Computed values

Calculations on AlB<sub>3</sub>N<sub>4</sub> [P-4m2] (-1.5% uniaxial strain parallel to [110]) with WC yield a total energy per atom referenced to zero strain of 2.281 meV atom⁻¹ and a σ (uniaxial, tension positive) of -6.860 GPa. With PET-OMat-S (machine-learned potential), we obtain for L12 TiCo<sub>3</sub> ((110) in-plane biaxial strain of +2.4%) a total energy per atom referenced to zero strain of 13.66 meV atom⁻¹ and an average in-plane normal stress (+ tensile, − compressive) of 7.536 GPa. Calculations on Ni<sub>2</sub>SnSb [P-6m2] ((0001) in-plane biaxial strain of +1.2%) with MACE-MPA-0 (machine-learned potential) yield a total energy per atom referenced to zero strain of 3.146 meV atom⁻¹ and an average in-plane normal stress (+ tensile, − compressive) of 2.350 GPa. Calculations on CdGaSbS [R3m] (-2.4% equibiaxial strain in (11-20), other strain components zero) with DFT (r2SCAN) yield a total energy per atom referenced to zero strain of 14.50 meV atom⁻¹ and an average in-plane normal stress (+ tensile, − compressive) of -3.537 GPa. Calculations on InSiTe<sub>3</sub> [P-31m] ((0001) in-plane biaxial strain of +2.4%) with MACE-MPA-0+D3(BJ) (machine-learned potential) yield a total energy per atom referenced to zero strain of 9.686 meV atom⁻¹ and an average in-plane normal stress (+ tensile, − compressive) of 2.016 GPa. Calculations on ordered In<sub>0.5</sub>Ga<sub>0.5</sub>Sb<sub>0.75</sub>As<sub>0.25</sub> [P3m1] ((0001) in-plane biaxial strain of +1.5%) with PET-MAD-S 1.6 (machine-learned potential) yield a total energy per atom referenced to zero strain of 4.076 meV atom⁻¹ and an average in-plane normal stress (+ tensile, − compressive) of 1.411 GPa. With BLYP, we obtain for Sc2AlGaN4 [C2/m] (+1.2% biaxial strain in the (001) plane) a total energy per atom referenced to zero strain of 2.291 meV atom⁻¹ and an average in-plane normal stress (+ tensile, − compressive) of 2.683 GPa. With DFT (LDA), we obtain for InAl<sub>2</sub>PAs<sub>2</sub> [I-4m2] (-1% uniaxial strain parallel to [110]) a total energy per atom referenced to zero strain of 0.520 meV atom⁻¹ and a σ (uniaxial, tension positive) of -0.681 GPa. With DFT (r2SCAN), we obtain for wurtzite BeO [P6<sub>3</sub>mc] ((11-20) in-plane biaxial strain of +1.5%) a total energy per atom referenced to zero strain of 4.474 meV atom⁻¹ and an average in-plane normal stress (+ tensile, − compressive) of 7.392 GPa. With hybrid DFT (HSE06), we obtain for ordered Ga<sub>0.5</sub>Al<sub>0.5</sub>O [R-3m] (+2.4% uniaxial deformation along [1-100], cell otherwise fixed) a total energy per atom referenced to zero strain of 6.342 meV atom⁻¹ and a σ (uniaxial, tension positive) of 8.024 GPa. With DFT (r2SCAN), we obtain for Al5C3N [P63mc] (+2% biaxial strain in the (0001) plane) a total energy per atom referenced to zero strain of 12.14 meV atom⁻¹ and an average in-plane normal stress (+ tensile, − compressive) of 8.270 GPa. Calculations on ordered Ca<sub>2</sub>NCl<sub>0.5</sub>I<sub>0.5</sub> [R-3m] (+2.4% equibiaxial strain in (11-20), other strain components zero) with DFT-PBEsol yield a total energy per atom referenced to zero strain of 9.702 meV atom⁻¹ and an average in-plane normal stress (+ tensile, − compressive) of 3.020 GPa. With r2SCAN+rVV10, we obtain for ordered Mg<sub>0.2</sub>Zn<sub>0.8</sub>Se<sub>0.6</sub>Te<sub>0.4</sub> [R3m] (+2% equibiaxial strain in (0001), other strain components zero) a total energy per atom referenced to zero strain of 7.939 meV atom⁻¹ and an average in-plane normal stress (+ tensile, − compressive) of 2.376 GPa. Calculations on Ta<sub>3</sub>Nb<sub>3</sub>As<sub>3</sub>Sb<sub>2</sub>P [C2] (-2.25% equibiaxial strain in (001), other strain components zero) with r2SCANh yield a total energy per atom referenced to zero strain of 26.35 meV atom⁻¹ and an average in-plane normal stress (+ tensile, − compressive) of -10.88 GPa. Calculations on ordered Sr<sub>0.75</sub>Ca<sub>0.25</sub>O [Pm-3m] (+1% uniaxial strain parallel to [001]) with rigid-ion Morse (force field) yield a total energy per atom referenced to zero strain of 0.853 meV atom⁻¹ and a σ (uniaxial, tension positive) of 1.654 GPa. Calculations on In2Te [C2/m] (-3% biaxial strain in the (001) plane) with DFT (r2SCAN) (remark: doubtful) yield a total energy per atom referenced to zero strain of 13.09 meV atom⁻¹ and an average in-plane normal stress (+ tensile, − compressive) of -1.520 GPa.